Computed values

Calculations on Sr2Ca2Bi2O (I4/mmm) (at 300 K) with r²SCAN+rVV10 yield a frequency at which the normalised accumulated lattice thermal conductivity reaches 50% of 43 cm^-1 and a frequency at which the normalised accumulated lattice thermal conductivity reaches 90% of 184 cm^-1.
Calculations on AlTe (P63/mmc) (at 600 K) with r²SCAN+rVV10 yield a frequency at which the normalised accumulated lattice thermal conductivity reaches 50% of 53 cm^-1 and a frequency at which the normalised accumulated lattice thermal conductivity reaches 90% of 86 cm^-1.